{"compound": "Mg2Y3In", "space_group": "P-3m1", "system": "(11-20) surface, 10.6 Å film", "method": "DFT-r2SCAN", "mean nearest-neighbour (NN) spacing [Å]": 3.228, "slab thickness d between the centres of the outermost atoms [Å]": 8.215, "min. internuclear distance [Å]": 3.201}
{"compound": "In2GeSTe2", "space_group": "P3m1", "system": "(11-20) surface, 4.1 Å film", "method": "DFT-PBEsol", "mean nearest-neighbour (NN) spacing [Å]": 2.682, "slab thickness d between the centres of the outermost atoms [Å]": 2.975, "min. internuclear distance [Å]": 2.455}
{"compound": "(110)-oriented Pt3PdNi4 surface", "space_group": "P4mm", "system": "3.8 Å film", "method": "DFT-PBEsol", "mean nearest-neighbour (NN) spacing [Å]": 2.450, "slab thickness d between the centres of the outermost atoms [Å]": 1.957, "min. internuclear distance [Å]": 2.296}
{"compound": "(10-11)-oriented BaAl2Ti2O8 surface", "space_group": "P-3", "system": "12.3 Å film", "method": "DFT-HSE06", "mean nearest-neighbour (NN) spacing [Å]": 1.802, "slab thickness d between the centres of the outermost atoms [Å]": 11.35, "min. internuclear distance [Å]": 1.666}
{"compound": "(110)-oriented Mn2RuSn surface", "space_group": "F-43m", "system": "6.4 Å film", "method": "DFT-PBEsol", "mean nearest-neighbour (NN) spacing [Å]": 2.550, "slab thickness d between the centres of the outermost atoms [Å]": 5.181, "min. internuclear distance [Å]": 2.435}
{"compound": "(010)-oriented GaAl4AsSb4 surface", "space_group": "Imm2", "system": "10.7 Å film", "method": "DFT-HSE06", "mean nearest-neighbour (NN) spacing [Å]": 2.576, "slab thickness d between the centres of the outermost atoms [Å]": 8.988, "min. internuclear distance [Å]": 2.498}
{"compound": "(10-11)-oriented TaNb6Co6 surface", "space_group": "R-3m", "system": "12.6 Å film", "method": "DFT-PBEsol", "mean nearest-neighbour (NN) spacing [Å]": 2.494, "slab thickness d between the centres of the outermost atoms [Å]": 11.73, "min. internuclear distance [Å]": 2.350}
{"compound": "Zr2Ti3Ni2", "space_group": "C2/m", "system": "(010) surface, 9.7 Å film", "method": "DFT-r2SCAN", "mean nearest-neighbour (NN) spacing [Å]": 2.481, "slab thickness d between the centres of the outermost atoms [Å]": 8.289, "min. internuclear distance [Å]": 2.294}
{"compound": "EuRu2As2", "system": "(101) slab, about 8 Å thick, with Sb for the outermost As", "method": "DFT-PBEsol", "mean nearest-neighbour (NN) spacing [Å]": 2.568, "thickness between the outermost atoms [Å]": 7.282, "nearest-neighbor distance between a substituted site and the rest of the film [Å]": 2.542}
{"compound": "(10-10)-oriented D019 MoIr3 surface", "system": "9.5 Å film", "method": "DFT-r2SCAN", "mean nearest-neighbour (NN) spacing [Å]": 2.662, "slab thickness d between the centres of the outermost atoms [Å]": 7.701, "min. internuclear distance [Å]": 2.649}
{"compound": "Al2O3", "space_group": "P21/c", "system": "(001) surface, 10.1 Å film", "method": "DFT-HSE06", "mean nearest-neighbour (NN) spacing [Å]": 1.755, "slab thickness d between the centres of the outermost atoms [Å]": 11.13, "min. internuclear distance [Å]": 1.709}
{"compound": "germanium monosulfide", "space_group": "P6_3mc", "system": "2D sheet, 1 layer", "method": "rVV10", "mean nearest-neighbour (NN) spacing [Å]": 2.446, "thickness between the outermost atoms [Å]": 1.360, "cell parameter a [Å]": 3.521}
{"compound": "CaNi4Sb2", "space_group": "I4/mcm", "system": "(100) surface, 7.6 Å film", "method": "DFT-r2SCAN", "mean nearest-neighbour (NN) spacing [Å]": 2.558, "slab thickness d between the centres of the outermost atoms [Å]": 6.345, "min. internuclear distance [Å]": 2.425}
{"compound": "Ta2Pt4Ni3", "system": "(001) slab, about 8 Å thick (on the ordered crystal's own axes), with Pd for the outermost Ni", "method": "DFT-PBEsol", "mean nearest-neighbour (NN) spacing [Å]": 2.648, "thickness between the outermost atoms [Å]": 6.931, "nearest-neighbor distance between a substituted site and the rest of the film [Å]": 2.684}
{"compound": "(010)-oriented Ca2CdAsBi surface", "space_group": "Cmc2_1", "system": "8.1 Å film", "method": "DFT-HSE06", "mean nearest-neighbour (NN) spacing [Å]": 2.813, "slab thickness d between the centres of the outermost atoms [Å]": 6.351, "min. internuclear distance [Å]": 2.633}
{"compound": "TiVPtSe6", "space_group": "Cm", "system": "2D sheet, 1 layer", "method": "rVV10", "mean nearest-neighbour (NN) spacing [Å]": 2.500, "thickness between the outermost atoms [Å]": 3.295, "cell parameter a [Å]": 3.587, "unit-cell edge length b [Å]": 18.28}
{"compound": "Pt2Cu", "space_group": "I4/mmm", "system": "(001) surface, 16.7 Å film", "method": "DFT-r2SCAN", "mean nearest-neighbour (NN) spacing [Å]": 2.630, "slab thickness d between the centres of the outermost atoms [Å]": 14.77, "min. internuclear distance [Å]": 2.615}
{"compound": "NbW2S3Te3", "space_group": "Cm", "system": "sheet, 1 layer", "method": "r²SCAN+rVV10", "mean nearest-neighbour (NN) spacing [Å]": 2.507, "thickness between the outermost atoms [Å]": 3.846, "cell parameter a [Å]": 3.418, "unit-cell edge length b [Å]": 17.66}
{"compound": "(010)-oriented ordered Zr0.5Ti1.5N surface", "space_group": "Amm2", "system": "6.9 Å film", "method": "DFT-r2SCAN", "mean nearest-neighbour (NN) spacing [Å]": 2.063, "slab thickness d between the centres of the outermost atoms [Å]": 6.027, "min. internuclear distance [Å]": 1.981}
{"compound": "PbSnS2", "space_group": "P2_1/c", "system": "2D sheet, 2 layers", "method": "r²SCAN+rVV10", "mean nearest-neighbour (NN) spacing [Å]": 2.623, "thickness between the outermost atoms [Å]": 8.687, "average interlayer distance d [Å]": 5.731}
{"compound": "SrCa2Au3", "space_group": "P4/mmm", "system": "(110) surface, 12.9 Å film", "method": "DFT-r2SCAN", "mean nearest-neighbour (NN) spacing [Å]": 3.050, "slab thickness d between the centres of the outermost atoms [Å]": 10.84, "min. internuclear distance [Å]": 2.978}
{"compound": "(010)-oriented La2WMoC3 surface", "space_group": "Cm", "system": "5.1 Å film", "method": "DFT-r2SCAN", "mean nearest-neighbour (NN) spacing [Å]": 2.152, "slab thickness d between the centres of the outermost atoms [Å]": 3.638, "min. internuclear distance [Å]": 1.986}
{"compound": "SbSe2", "space_group": "C2/m", "system": "2D sheet, 2 layers", "method": "HSE06+D3", "mean nearest-neighbour (NN) spacing [Å]": 2.493, "thickness between the outermost atoms [Å]": 8.550, "average interlayer distance d [Å]": 5.411}
{"compound": "(100)-oriented La2Ir2Ni surface", "space_group": "Immm", "system": "6.4 Å film", "method": "DFT-r2SCAN", "mean nearest-neighbour (NN) spacing [Å]": 2.602, "slab thickness d between the centres of the outermost atoms [Å]": 4.776, "min. internuclear distance [Å]": 2.379}
{"compound": "(001)-oriented ScPdIn2 surface", "space_group": "Cmcm", "system": "3.6 Å film", "method": "DFT-r2SCAN", "mean nearest-neighbour (NN) spacing [Å]": 2.840, "slab thickness d between the centres of the outermost atoms [Å]": 2.877, "min. internuclear distance [Å]": 2.795}
{"compound": "(101)-oriented U2Cu4As5 surface", "space_group": "I4/mmm", "system": "7.8 Å film", "method": "DFT-PBEsol", "mean nearest-neighbour (NN) spacing [Å]": 2.569, "slab thickness d between the centres of the outermost atoms [Å]": 7.142, "min. internuclear distance [Å]": 2.423}
{"compound": "(110)-oriented MnRhSb surface", "space_group": "F-43m", "system": "8.5 Å film", "method": "DFT-r2SCAN", "mean nearest-neighbour (NN) spacing [Å]": 2.570, "slab thickness d between the centres of the outermost atoms [Å]": 6.583, "min. internuclear distance [Å]": 2.527}
{"compound": "(001)-oriented Ti2ZnN surface", "space_group": "Cmcm", "system": "8.3 Å film", "method": "DFT-r2SCAN", "mean nearest-neighbour (NN) spacing [Å]": 2.159, "slab thickness d between the centres of the outermost atoms [Å]": 6.443, "min. internuclear distance [Å]": 2.030}
{"compound": "(100)-oriented Zr2Ag3 surface", "space_group": "P4/nmm", "system": "7.0 Å film", "method": "DFT-r2SCAN", "mean nearest-neighbour (NN) spacing [Å]": 2.841, "slab thickness d between the centres of the outermost atoms [Å]": 5.480, "min. internuclear distance [Å]": 2.800}
{"compound": "ScZrZn3", "system": "(010) slab, about 13 Å thick (on the ordered crystal's own axes), with Lu for the outermost Sc", "method": "DFT-PBEsol", "mean nearest-neighbour (NN) spacing [Å]": 2.635, "thickness between the outermost atoms [Å]": 10.90, "nearest-neighbor distance between a substituted site and the rest of the film [Å]": 2.871}
{"compound": "(010)-oriented Ba3Pd2Ga2 surface", "space_group": "Immm", "system": "9.8 Å film", "method": "DFT-r2SCAN", "mean nearest-neighbour (NN) spacing [Å]": 2.815, "slab thickness d between the centres of the outermost atoms [Å]": 8.102, "min. internuclear distance [Å]": 2.495}
{"compound": "(001)-oriented nickel metavanadate surface", "space_group": "C2/c", "system": "5.3 Å film", "method": "DFT-HSE06", "mean nearest-neighbour (NN) spacing [Å]": 1.693, "slab thickness d between the centres of the outermost atoms [Å]": 6.982, "min. internuclear distance [Å]": 1.559}